Simulation summary

NbTaAu₂Ag₄S₈ (space group P4̄m2), -3% biaxial strain in the (001) plane, other dimensions held by RS-DDH -> computed bandgap 2.6 eV